1. Si(100)-(2×1):F with one F per dimer atom, etch step (*Si)2(*SiF)SiF + HF(g) → (*Si)2SiF2 + *SiHF (HF breaking the Si-Si dimer bond; doped with P; P in place of a subsurface Si, two bonds from the site), periodic slab with a lateral area of 1.18 nm²: HSE06-D3(BJ)//r2SCAN+rVV10 (remark: r2SCAN+rVV10 missed its lab check on barriers; a state is metallic, and so sensitive to the k-mesh; for very heavy doping, and the dopant's effect is uncertain by about 0.1 eV; its electronic state is in doubt) activation barrier (from the adsorbed state) 1.64 eV, transition-state energy (relative to the separated reactants) 1.33 eV, reverse barrier 2.59 eV
2. hydroxylated monoclinic HfO2(-111), with 2.3 terminal OH and 2.3 bridging OH per nm², reaction O-H* + TiCl4 → O-TiCl3* + HCl (first ligand exchange), 1.31 nm² cell: ωB97M-V//r2SCAN+rVV10 (remark: r2SCAN+rVV10 missed its lab check on barriers; a lower path may exist) activation barrier (from the adsorbed state) 0.55 eV, transition-state energy (relative to the separated reactants) -1.43 eV, reverse barrier (from the adsorbed products) 0.84 eV